Simulation summary

## NbW₄ (C2/m)
r2SCAN meta-GGA results
colour CIELAB (L*): 79
colour CIELAB (a*): 2
colour CIELAB (b*): 2
colour CIELAB (C*): 3

## Sr3Mg2Au4 (C2/m)
r2SCAN meta-GGA results
colour CIELAB (L*): 85
colour CIELAB (a*): -5
colour CIELAB (b*): 6
colour CIELAB (C*): 8